DFT results

Crystal, Symmetry, System, Method, Result
MgTaCu4, F-43m, "+1.5% biaxial strain in the (001) plane, other dimensions held", SCAN+rVV10, density of states within about 0.2 eV of the Fermi energy 0.617 states/eV per atom
TaRh, Pm-3m, -, DFT-PBEsol, density of states within about 0.2 eV of the Fermi energy 1.417 states/eV per atom; Fermi-surface average of vF 4.365 10⁵ m/s
Pt3Ga2, P-3m1, -, OFR2, density of states within about 0.2 eV of the Fermi energy 0.427 states/eV per atom
Co8Cu, I4/mmm, -, DFT-PBEsol, density of states within about 0.2 eV of the Fermi energy 1.031 states/eV per atom; spin polarisation of the electronic states near the Fermi level -68.98 %; Hill-averaged shear modulus GH 106.5 GPa; E_Hill 277.1 GPa; C11 412.8 GPa; C12 95.54 GPa